DFT (PBE) gives ScAlN2 (space group No. 123) (+1% biaxial strain in the (001) plane) a calculated bandgap of 0.76 eV.